First-principles data

Task: estimate the r2SCAN+rVV10 result for the reaction C4H10N* → C4H9N + H* at a full inhibitor layer of butylamine (bound by BuNH2 → C4H10N* + ½ H2; 6.1 per nm²) on bare Cu(111) (1.48 nm² cell).
Answer: dTS(C–H) of the bond cleaved in the reaction 1.64 Å, shorter of the two scissile nitrogen–copper bond distances at the transition state 1.97 Å, longer of the two scissile N–Cu bond lengths in the TS geometry 3.01 Å, minimum possible magnitude of the transition state's imaginary frequency 934 cm-1 and ZPVE contribution to the activation energy -0.18 eV